DFT results

We ran HSE on Sr3Ge2O7 (P21/m) and found that its theoretical smallest valence-to-conduction band separation at the same k-point is 4.56 eV.